Computed values

* perovskite-phase LaYbO$_3$, unstressed Pnma phase: r²SCAN+rVV10 (remark: not checked against measurements) average distance from La to its bonded neighbors 2.479 angstrom, shortest La bond length 2.365 angstrom, effective coordination number (ECN) of lanthanum 5.7, largest La displacement magnitude u$_{max}$ from ideal positions 0.30 angstrom, average distance from Yb to its bonded neighbors 2.202 angstrom, shortest Yb bond length 2.189 angstrom
* perovskite LaAlO3, (111) film at +2% biaxial strain, space group R-3c: r²SCAN+rVV10 (remark: not checked against measurements) average distance from La to its bonded neighbors 2.658 angstrom, shortest La bond length 2.529 angstrom, effective coordination number (ECN) of lanthanum 11.0, largest La displacement magnitude u$_{max}$ from ideal positions 0.00 angstrom, average distance from Al to its bonded neighbors 1.920 angstrom, shortest Al bond length 1.920 angstrom
* La/Cl co-substituted TiO$_2$ (α-PbO$_2$ type, 8 f.u., 2 La replacing Ti and 2 Cl replacing O), most stable configuration found, fully relaxed cell, P21 symmetry: r²SCAN+rVV10 (remark: not checked against measurements; the α-PbO2-type cell is partly reconstructed; the α-PbO2-type cell's phonons weren't tested) average distance from La to its bonded neighbors 2.479 angstrom, effective coordination number (ECN) of lanthanum 6.2, average distance from Ti to its bonded neighbors 1.902 angstrom, effective coordination number (ECN) of titanium 4.6